OFR2 run on MnFe11Ir4 (Pm-3m, #221), (001) plane strained biaxially by -0.8% finished: magnetization M = 2.2 μ_B/atom
GGA-PBEsol run on Mg2MoS5 (Cmcm, #63), at 15 GPa finished: R at 589 nm = 50.25 %, n(589 nm) = 2.819, extinction coefficient at 589 nm = 2.843, n(193 nm) = 2.247, extinction coefficient at 193 nm = 1.797